DFT results

| Crystal | Space group | System | Functional | Remark | Result |
|---|---|---|---|---|---|
| elementary step SiH2I* → SiHI* + H* on the Si-terminated (210) surface of TiSi (cell with b < c < a) | - | - | harmonic transition-state theory on RPBE//rev-vdW-DF2 | - | log10 of the rate constant of the forward reaction in s⁻¹ at 200 °C 8.9; log10 of the rate constant of the forward reaction in s⁻¹ at 300 °C 9.6; log10 of the rate constant of the forward reaction in s⁻¹ at 400 °C 10.1; log10 of the reverse reaction rate per site in s⁻¹ at unit coverages and 300 °C 11.1 |
| bare (0001) face of ruthenium | - | bis(cyclopentadienyl)ruthenium adsorbed on a full inhibitor layer of butylphosphonic acid (bound by BuPO3H2 → PC4H10O3* + ½ H2; 5.7 per nm²), 1.57 nm² surface unit cell | r²SCAN+rVV10 | the reference layer relaxed to a lower form | minimum molecule–inhibitor H–H distance 2.16 Å; z(Ru, precursor) − z(top heavy atom, undisturbed layer) 2.2 Å; Bader net charge of the adsorbate 0.01 e |
| La5RuPb3 | P6_3/mcm, no. 193 | r2SCAN-optimized geometry | LAK | - | product of bulk resistivity and electron mean free path for current along a, with constant mean free path 71.3 ×10⁻¹⁶ Ω m²; resistivity–mean free path product for transport along c, constant-λ approximation 20.3 ×10⁻¹⁶ Ω m²; resistivity-mean free path product ρλ in the constant-λ approximation (from the orientationally averaged conductivity) 38.8 ×10⁻¹⁶ Ω m² |
| (1,5-cyclooctadiene)(ethylcyclopentadienyl)iridium adsorbed on hydroxylated α-Al2O3(0001), with 15.3 bridging OH per nm² | - | non-dissociative adsorption, θ = 0.73 nm⁻² | r²SCAN+rVV10 | - | surface preparation energy (distortion to the adsorption geometry) 0.03 eV; distortion energy of the adsorbate, E_dist,ads 0.06 eV; interaction energy of the deformed adsorbate and surface -1.05 eV; nonlocal dispersion contribution to the adsorption energy -0.65 eV |
| the gas-phase oxidative addition MoCp2 + NH3 → MoH(NH2)Cp2 | - | - | PW6B95-D3(BJ)//ωB97X-D3(BJ) | the same calculation in ωB97M-V missed its lab check on activation energies | activation enthalpy at 298 K relative to the separated reactants on the triplet surface 147.7 kJ mol⁻¹ |
| gaseous Zr(vinyl)(OMe)3 | - | name: trimethoxo(vinyl)zirconium | PBE0-D3(BJ)//ωB97X-D3(BJ) | not checked against measurements | vertical ionization energy 8.76 eV; adiabatic ionization potential 7.89 eV |
| cleavage of the Si–O bond by aqueous F⁻ in the Si(OSiH3)(OH)2-OH cluster model of SiO2 | - | 3 added explicit waters, c(etchant) = 1 mol/L, associative path instead of the lowest path located | LC-ωPBE-D3(BJ)/SMD//B3LYP-D4 | this method missed its lab check | overall free-energy barrier ΔG‡ (25 °C, largest climb from the reactants or any earlier minimum) 94.4 kJ mol⁻¹ |
| cation–anion codoped Pca2₁ HfO2 (Y on 3.12% of cation sites, F on 1.56% of anion sites) | - | σ = 0, Hf31YO63F SQS (one configuration), homogeneous P reversal through Pbcm, O anions traversing the metal planes | HSE06 on r²SCAN+rVV10 geometries | not checked against measurements | ferroelectric switching barrier 195.3 meV per formula unit |
| diamond cubic Si | Fd-3m, no. 227 | pair made of hydrogen at an interstitial site and a substitutional silver atom, spin-polarized, total moment 2 μB at charge state 0 and 1 μB at charge state -1 | DD-r²SCAN | the spin is unsure; such barriers missed their lab check, and real ones can be far lower | Marcus electron-capture barrier, q = 0 0.13 eV; ΔEb for h⁺ capture (Marcus), initial charge state -1 0.72 eV |
| amorphous HfO2 with 6.7 OH per nm² | - | reaction OH* + PhSH → SPh* + H2O (PhSH = benzenethiol), 1.19 nm² cell, gas at 10 Pa | transition-state theory on ωB97M-V//r²SCAN+rVV10 | r2SCAN+rVV10 missed its lab check on sticking probabilities; an approximate top, which may be no true saddle; one patch of a glass that a learned potential made; with estimated vibrations | log10 of the forward rate constant from the adsorbed state (s⁻¹) at 250 °C 10.8 |
| the gas-phase dissociative ionization e⁻ + SnHCl2 → SnCl2 + H⁺ + 2 e⁻ | - | - | B2GP-PLYP-D3(BJ)//ωB97X-D3(BJ) | not checked against measurements | thermochemical reaction threshold ΔE(0 K) 14.47 eV |
| adsorbate-free Ir (111) facet | - | surface Ir atom (bonded to 9 Ir, and to Co of the adsorbate; 0.1 Å above the adsorbate-free surface's top heavy atom) beside intact adsorbed CoCp2, adsorbate coverage of 0.98 per nm² | r²SCAN ΔSCF on r²SCAN+rVV10 geometries | its lab check passed, but had no case like this; partly dissociated, with a bond stretched by over 18% | iridium 4f7/2 electron binding energy below the Fermi level after calibration against a single experimental peak 60.35 eV; Ir 4f7/2 core-level shift with respect to the substrate line -0.46 eV; initial-state contribution to the substrate-referenced iridium 4f7/2 binding-energy shift -0.46 eV; final-state term of ΔEB(Ir 4f7/2) relative to the substrate peak 0.00 eV |
| β-Si3N4(0001) surface terminated with 6.0 NH2 and 6.0 NH per nm² | - | band of the symmetric Mo-Cl stretch of Cl bonded to Mo (one mode per cell) at the reacting site before the step N-MoCl4* + NH3 → N-MoCl3(NH2)* + HCl (earlier: MoCl5 binds at N-H and loses Cl as HCl; one surface proton had also moved), 1.5 nm² supercell | DFT-PBEsol | such values missed their lab check in r2SCAN+rVV10; less sure, as it couples to atoms that were held | wave number (harmonic) 348 1/cm |
| reaction Cu(acac)2* → Cu(CH3C(O)CHC(CH2)O)(acac)* + H* on Al-terminated θ-CuAl2(001) precovered with 5.5 CH3 per nm² | - | 1.83 nm² cell, acac: acetylacetonate | harmonic transition-state theory on optB88-vdW//rev-vdW-DF2 | the same calculation in rev-vdW-DF2 missed its lab check on clean surfaces' barriers; a bond is so stretched that an adsorbate may be little more than its pieces; the layer rearranges into a higher form than its reference, and a lower one may exist; the surface itself rearranges; may be too fast, as any rise to the separated fragments isn't counted | log10 of the rate constant of the forward reaction in s⁻¹ at 200 °C 3.5; log10 of the rate constant of the forward reaction in s⁻¹ at 300 °C 5.2; log10 of the rate constant of the forward reaction in s⁻¹ at 400 °C 6.3 |
| HBr/β-Ga2O3(010) (reconstructed, initially bare, HBr coverage 0.7 nm⁻²) | - | surface unit cell of 1.37 nm² | RPBE//r²SCAN+rVV10 | - | surface-modification-induced change in vacuum level relative to the electrostatic potential at the slab center -0.27 eV |
| methylated amorphous SiO2 with 2.8 Si-CH3/nm² and 1.4 OH/nm² (model of SiOCH) | - | reaction O-H* + RuCpEt(CO)2 → O-RuEt(CO)2* + CpH (RuCpEt(CO)2 = dicarbonyl(cyclopentadienyl)(ethyl)ruthenium) at a full inhibitor layer of (dimethylamino)trimethylsilane (bound by SiMe3(NMe2) + H* → SiC3H9* + C2H7N; 0.7 per nm²), 1.45 nm² surface unit cell | HSE06-D3(BJ)//r²SCAN+rVV10 | not checked against measurements; one patch of a glass that a learned potential made; the slab may have a lower form | apparent barrier (transition state vs. separated reactants) 1.08 eV; reaction barrier from the adsorbed state 1.79 eV; increase in TS energy caused by the inhibitor, relative to the uninhibited surface, each at its best site 0.56 eV; ΔE_rxn (separated reactants → adsorbed products) 0.63 eV; E(separated products) − E(separated reactants) 1.58 eV |
| aqueous reaction H3PO4 + H9N3O2Si3 (SMILES O[Si]1(O)N[SiH2]N[SiH2]N1) → Si(OH)2(OP(O)(OH)2)(NHSiH2NHSiH2NH2) | - | pure water as a continuum only, non-dissociated solutes at 1 mol/L | r²SCAN-D4/SMD//B3LYP-D4 | checked against only a few measurements | reaction free energy at 25 °C -65.1 kJ mol⁻¹ |
| tetragonal P42/nmc phase of ZrO2 in which strontium replaces 6.25% of the cations, filling consecutive cation planes normal to the polar phase's b axis one at a time, and 3.12% of the oxygen atoms are removed for charge balance | - | no external stress, supercell composition Zr30Sr2O62 | HSE06 on r²SCAN+rVV10 geometries | not checked against measurements | highest occupied level relative to that of the polar Pca2_1 phase, aligned at the anions -0.04 eV; lowest unoccupied level relative to that of the polar Pca21 phase, aligned at the anions 0.28 eV |
| Rh2Si(1 0 2) surface | Pnma, no. 62 | outer planes as cut: Rh/Rh/Rh/Rh at depths of 0.0/0.5/0.9/1.1 Å, axes: 5.5 × 3.9 × 7.4 Å | r²SCAN+rVV10//rev-vdW-DF2 | not checked against measurements | surface formation energy (at mid-range chemical potentials) 3.4 J/m² |
| anatase TiO2 | I4_1/amd, no. 141 | pair made of a nitrogen substitutional on oxygen and a nitrogen substitutional on oxygen, lowest-energy configuration for each charge state | DFT-HSE06 | not checked against measurements | lowest principal value of the elastic dipole tensor for q = +2, EF = E_VBM (positive = expansive) 7.8 eV; intermediate principal value of the elastic dipole tensor (positive = expansive) for charge state +2, Fermi level at the VBM 15.1 eV; maximum eigenvalue of the elastic dipole tensor Pij for q = +2 and EF = E_VBM (positive = expansive) 22.5 eV |
| orthorhombic (Pca2_1) Hf0.5Zr0.5O2(001) ferroelectric capacitor with Ti-terminated TiN(111) electrodes at zero bias | - | 8 cation planes thick, ordered alloy, rock-salt TiN strained to fit the film, abrupt single-domain model, polarization counted from cubic fluorite, polarized from bottom to top, with one O vacancy between cation planes 7 and 8 from the bottom, on a site that is fourfold in the bulk, one per 79 Å², neutral cell | PBEsol on r²SCAN+rVV10 geometries | not checked against measurements; the film became distorted at an interface | uncorrected energy cost of creating a vacancy, taking O2 at 0 K as the reference state 5.45 eV |
| gas-phase dissociation MoO2Cl2(SMe2)⁺ (rearranged) → MoO2Cl(SMe2)⁺ + Cl | - | - | ωB97M-V//ωB97X-D3(BJ) | not checked against measurements | E_diss at 0 K 2.34 eV |
| underdense amorphous InGaZnO4 of density 4.75 g/cm³ | - | In atom (with a share of the trapped electrons; neighbours O at 2.06, 2.08 and 2.15 Å; nearest metal In at 2.77 Å; 2.06 Å from the defect) at an O vacancy holding one H (charge -1; as H on metal; the missing O was bonded to 2 In and 1 Zn; nearest metals In at 2.1 Å, In at 2.1 Å, Zn at 2.2 Å, Zn at 2.7 Å and Zn at 3.6 Å) | r²SCAN ΔSCF | not checked against measurements; a learned potential made the glass; metals trap two of the electrons, and in HSE06 such forms are almost never as stable as charge +1; without the cell's charged background, about 0.2 eV higher per unit of positive charge | In 3d core-level shift (CLS) from the mean In binding energy in the pristine film -0.08 eV |
| amorphous indium-zinc oxide (1:5 In:Zn) | - | Zn atom (neighbours O at 1.96, 2.00 and 2.01 Å; H at 1.70 Å; nearest metal Zn at 2.87 Å; 1.7 Å from the defect) at an O vacancy holding one H (charge +1; as H on metal; the missing O was bonded to 1 In and 4 Zn; nearest metals Zn at 1.8 Å, Zn at 2.2 Å, In at 2.2 Å, Zn at 2.6 Å and Zn at 2.7 Å) | r²SCAN ΔSCF | not checked against measurements; a learned potential made the glass; without the cell's charged background, about 0.2 eV higher per unit of positive charge | Zn 2p core-level shift (CLS) from the mean Zn binding energy in the pristine film 0.28 eV |
| dissociative electron ionisation of an isolated SnOCl2 molecule giving neutral SnCl2, O⁺ and 2 outgoing electrons | - | - | ωB97M-V//ωB97X-D3(BJ) | not checked against measurements | thermochemical reaction threshold ΔE(0 K) 15.97 eV |
| gaseous Fe(CO)3(NCMe)⁺ | - | quartet, cation of: (acetonitrile)tricarbonyliron | ωB97X-D3(BJ) | a ground state's spin is unsure | vibrational zero-point energy 1.896 eV |
| H-terminated Si(001)-(2×1) | - | reaction SiHCl(g) + H* → SiH2Cl* (insertion in a surface bond) at a surface Ge atom next to Ge, surface cell area 2.36 nm² | HSE06-D3(BJ)//r²SCAN+rVV10 | not checked against measurements; a lower path may exist | energy barrier measured from the adsorbed state 0.23 eV; apparent activation energy (TS relative to the separated reactants) -0.80 eV; backward reaction barrier 1.95 eV |
| MoO(NH3)Cl2* rearrangement to MoO(HCl)(NH2)Cl* over Mo/N-terminated β-Mo2N(001) | - | - | RPBE//rev-vdW-DF2 | only an estimate, as no saddle converged | activation energy (Ea) relative to the adsorbed reactant state 1.98 eV |
| the gas-phase ion-pair formation e⁻ + SiEt → Si⁻ + C2H5⁺ + e⁻ | - | - | CCSD(T)//ωB97X-D3(BJ) | not checked against measurements | thermochemical reaction threshold ΔE(0 K) 9.46 eV |
| polar orthorhombic (Pca21) Hf0.5Zr0.5O2 with Sr on 3.12% of the cation sites and compensating vacancies on 1.56% of the O sites | - | (001) film at +3% biaxial strain, one quasi-random Zr16Hf15SrO63 cell | r²SCAN+rVV10 | - | effective coordination number around Sr 6.4; average bond distance of Sr to its bonded neighbors 2.475 Å; effective coordination number around Hf 6.3; average bond distance of Hf to its bonded neighbors 2.136 Å; effective coordination number around Zr 6.3; average bond distance of Zr to its bonded neighbors 2.154 Å |
| bare (110) face of molybdenum | - | full inhibitor layer of CF3C2H4SH (bound by CF3C2H4SH → C3H4SF3* + ½ H2), 1.54 nm² periodic slab, molecular surface concentration 5.9 nm⁻² | r²SCAN+rVV10 | its electronic state is in doubt | mean interatomic distance of the S-Mo bonds to the surface 2.48 Å; average Bader partial charge of the largest surface-bound fragment of a molecule -0.63 e; change in cell dipole moment relative to the uninhibited surface, positive with the positive end outward -0.23 e Å |
| wurtzite Al0.67Sc0.33N(0001) thin-film capacitor with its top and bottom Pt(111) electrodes shorted together | - | 8 cation planes thick, ordered alloy with zigzag chains of the rarer cation, fcc Pt strained to fit the film, abrupt single-domain model, with 1/3 N added for each outermost cation at its top interface, polarized away from the top interface | TASK on r²SCAN+rVV10 geometries | not checked against measurements | Δ(E_CBM − EF) at the top interface relative to the stoichiometric termination 0.43 eV |